{"compound": "NaMnAs", "space_group": "P4/nmm", "system": "at 4.5 GPa", "method": "DFT (LDA)", "density of states within about 0.2 eV of the Fermi level [states/eV per atom]": 0.525, "spin polarisation near the Fermi level [%]": 10.90, "largest spin moment on one atom [μB]": 1.476, "experiment": "NaMnAs (PbFCl type, P4/nmm) at ambient pressure: ordered moment = 4.01 μB (for Mn, extrapolated to 0 K)"}
{"compound": "cubic ZrIn6", "space_group": "Fm-3m", "method": "DFT-PBEsol", "density of states within about 0.2 eV of the Fermi level [states/eV per atom]": 0.514}
{"compound": "tetragonal SrPd2Pb2", "space_group": "P4/nmm", "system": "using the SrPd2Sn2 cell parameters", "method": "MS2", "density of states within about 0.2 eV of the Fermi level [states/eV per atom]": 0.509}
{"compound": "trigonal Ga2AlN2As", "space_group": "P3m1", "method": "LDA+SOC", "density of states within about 0.2 eV of the Fermi level [states/eV per atom]": 0.155}
{"compound": "tetragonal CoGaAl", "space_group": "P4_2/mmc", "method": "WC", "density of states within about 0.2 eV of the Fermi level [states/eV per atom]": 0.506}
{"compound": "monoclinic Ba2YZrO6", "space_group": "C2/m", "method": "OFR2", "density of states within about 0.2 eV of the Fermi level [states/eV per atom]": 1.033}
{"compound": "MnNi3Te2Se2", "space_group": "Cmm2", "method": "DFT (LDA)", "density of states within about 0.2 eV of the Fermi level [states/eV per atom]": 0.597}
{"compound": "rhombohedral Ga5N3P2", "space_group": "R3m", "system": "+3% (0001) biaxial strain, out-of-plane dimension fixed", "method": "BLYP", "density of states within about 0.2 eV of the Fermi level [states/eV per atom]": 0.047}